monoclinic HfO2 (P21/c), Sn on Hf's site next to Sn on Hf's site, charge +1, spin 1/2, about C1 symmetry, nucleus: Hf with 7 O at 2.04 to 2.24 Å, 2.24 Å from the atom with the most spin by r²SCAN on HSE06 geometries (remark: the isotropic part lacks core polarization) -> isotropic ¹⁷⁷Hf hyperfine coupling a -13.5 MHz, axial ¹⁷⁷Hf hyperfine coupling b (A∥ = a + 2b) -0.59 MHz